DFT results

crystal, case, theory, remark, ΔE_seg from a substitutional site in bulk RuAl (negative = attractive) [eV]
Σ3 (111)[1-10] symmetric tilt CSL boundary in CsCl-type RuAl with Ru substituted by Ge, "solute swapped for a Ru atom 2.6 Å from the plane of the boundary, one per 0.62 nm² of boundary area", DFT-r2SCAN, not checked against measurements, 0.30